DFT results

Task: estimate the r²SCAN result for the (010) surface of Al5 Co1 O18 Te3 (Cmm2, orthorhombic) (spin-restricted).
Answer: E$_{surf}$ 1.59 J/m2

Q: What does r2SCAN+D4 give for the (001) surface of hafnium monochloride (P4/nmm, tetragonal)?
A: The E$_{surf}$ is 0.12 J/m2.

Task: estimate the r²SCAN result for the (110) surface of Mg2SnGeP4 (I-4).
Answer: E$_{surf}$ 0.81 J/m2

Q: What does r²SCAN give for the (100) surface of C15 CuBe$_{2}$?
A: The E$_{surf}$ is 2.67 J/m2.